hexagonal In2Sr in P6_3/mmc by r2SCAN meta-GGA -> plasma energy in r2SCAN 1.61 eV, phonon-limited resistivity at 77 K by Ziman's formula in r2SCAN 8.76 μΩ cm, rise of the phonon-limited resistivity with temperature at 300 K in r2SCAN 0.35 % per K, Drude lifetime of the electrons at 300 K in r2SCAN 43.9 fs, ratio of the highest to the lowest resistivity by direction in r2SCAN 2.26, phonon-limited resistivity at 300 K along the best direction in r2SCAN 35.00 μΩ cm
CsRu2As2 in I4/mmm by r2SCAN meta-GGA -> plasma energy in r2SCAN 3.03 eV, resistivity at 300 K of a square wire 8 nm wide in r2SCAN 35.2 μΩ cm, phonon-limited resistivity at 77 K by Ziman's formula in r2SCAN 5.33 μΩ cm, rise of the phonon-limited resistivity with temperature at 300 K in r2SCAN 0.36 % per K, Drude lifetime of the electrons at 300 K in r2SCAN 16.4 fs, ratio of the highest to the lowest resistivity by direction 9.38
rocksalt yttrium monoarsenide in Fm-3m by r2SCAN meta-GGA -> plasma energy in r2SCAN 1.72 eV, resistivity at 300 K of a square wire 8 nm wide in r2SCAN 132.9 μΩ cm, phonon-limited resistivity at 77 K by Ziman's formula in r2SCAN 4.55 μΩ cm, rise of the phonon-limited resistivity with temperature at 300 K in r2SCAN 0.37 % per K, Drude lifetime of the electrons at 300 K in r2SCAN 46.3 fs, ratio of the highest to the lowest resistivity by direction in r2SCAN 1
hexagonal Li5BCH2 in P-6m2 by r2SCAN meta-GGA -> plasma energy in r2SCAN 3.94 eV, resistivity at 300 K of a square wire 8 nm wide in r2SCAN 24.0 μΩ cm, phonon-limited resistivity at 77 K by Ziman's formula in r2SCAN 1.51 μΩ cm, rise of the phonon-limited resistivity with temperature at 300 K 0.45 % per K, Drude lifetime of the electrons at 300 K in r2SCAN 16.5 fs, ratio of the highest to the lowest resistivity by direction in r2SCAN 60.36
trigonal Al2YGe2 in P-3m1 by r2SCAN meta-GGA -> plasma energy in r2SCAN 4.79 eV, resistivity at 300 K of a square wire 8 nm wide in r2SCAN 23.0 μΩ cm, phonon-limited resistivity at 77 K by Ziman's formula 2.94 μΩ cm, rise of the phonon-limited resistivity with temperature at 300 K in r2SCAN 0.37 % per K, Drude lifetime of the electrons at 300 K in r2SCAN 11.6 fs, ratio of the highest to the lowest resistivity by direction in r2SCAN 9.37
Ti4CNH2 in R-3m by r2SCAN meta-GGA -> plasma energy in r2SCAN 3.47 eV, resistivity at 300 K of a square wire 8 nm wide in r2SCAN 59.1 μΩ cm, phonon-limited resistivity at 77 K by Ziman's formula in r2SCAN 4.26 μΩ cm, rise of the phonon-limited resistivity with temperature at 300 K in r2SCAN 0.436 % per K, Drude lifetime of the electrons at 300 K in r2SCAN 9.5 fs, ratio of the highest to the lowest resistivity by direction 1.16
ThPt in Cmcm by r2SCAN meta-GGA -> plasma energy in r2SCAN 5.13 eV, resistivity at 300 K of a square wire 8 nm wide in r2SCAN 24.8 μΩ cm, phonon-limited resistivity at 77 K by Ziman's formula in r2SCAN 3.26 μΩ cm, rise of the phonon-limited resistivity with temperature at 300 K in r2SCAN 0.34 % per K, Drude lifetime of the electrons at 300 K in r2SCAN 12.6 fs, ratio of the highest to the lowest resistivity by direction in r2SCAN 1.22
orthorhombic BiAu2Li in Cmcm by r2SCAN meta-GGA -> plasma energy in r2SCAN 6.42 eV, resistivity at 300 K of a square wire 8 nm wide in r2SCAN 29.6 μΩ cm, phonon-limited resistivity at 77 K by Ziman's formula in r2SCAN 4.92 μΩ cm, rise of the phonon-limited resistivity with temperature at 300 K in r2SCAN 0.341 % per K, Drude lifetime of the electrons at 300 K in r2SCAN 5.5 fs, ratio of the highest to the lowest resistivity by direction in r2SCAN 1.56